First-principles data

Cu-Zn-Ga compound CuZnGa2 (Cmcm, #63) by PET-MAD-S 1.6 (machine-learned potential) → volume 15.5 Å³/atom